r2SCAN predicts that Cu-for-Ru substitution at the Σ5 (310)[001] symmetric tilt grain boundary in RuAl of CsCl type (solute coverage of one atom per 0.84 nm²) (remark: not checked against measurements) has a lowest segregation energy, referenced to a substitutional site in bulk RuAl (negative values favour segregation) of 0.04 eV.